PBE+D3(BJ) predicts that monoclinic BiSbTe₃ in C2/m, No. 12 has an average interlayer spacing of 10.00 Å. PBE+D3(BJ) gives monoclinic ordered Hf₀.₅Zr₀.₅S₂ in C2/m, No. 12 an average interlayer spacing of 5.735 Å. PBE+D3(BJ) gives monoclinic HfSeTe in Cm, No. 8 an average interlayer spacing of 6.423 Å. PBE+D3(BJ) predicts that monoclinic SbNbSe₄ in P2/m, No. 10 has an average interlayer spacing of 5.810 Å. PBE+D3(BJ) gives monoclinic Sn₂GeSe₆ in C2/m, No. 12 an average interlayer spacing of 5.946 Å. PBE+D3(BJ) predicts that monoclinic TiHf₃SSe₇ in Cm, No. 8 has an average interlayer spacing of 5.995 Å. r2SCAN+D3(BJ) predicts that monoclinic Ga₃In₃Se₅Te in Cm, No. 8 has an average interlayer spacing of 8.350 Å. r2SCAN+D3(BJ) predicts that H4SnN2F2 in C2/m has an average interlayer spacing of 4.743 Å. r2SCAN+D3(BJ) gives monoclinic NbTaPdS₆ in Cm, No. 8 an average interlayer spacing of 5.811 Å. PBE+D3(BJ) predicts that monoclinic ZrHfSe₂Te₂ in Pm, No. 6 has an average interlayer spacing of 6.351 Å. PBE+D3(BJ) predicts that monoclinic MoTaAs₂I₂ in Cm, No. 8 has an average interlayer spacing of 6.363 Å. rev-vdW-DF2 gives a two-dimensional structure of monoclinic PdPtSe₂S₂ in Pc, No. 7 (2 layers) (remark: doubtful: the result may have an error that comes from the set-up or the analysis) an average interlayer spacing of 7.894 Å.